Computed values

* bare W(110) slab, surface W atom (bonded to 10 W, and to O of the adsorbate; 0.1 Å above the adsorbate-free surface's top heavy atom; one of 2 alike) beside intact adsorbed MeCHO, coverage 0.88 × 10¹⁴ cm⁻²: PBEsol ΔSCF on r2SCAN+rVV10 geometries (remark: its lab check passed, but had no case like this) EB(W 4f7/2) (EF = 0, calibrated to one experimental line) 31.39 eV, W 4f7/2 binding energy shift relative to the substrate peak 0.00 eV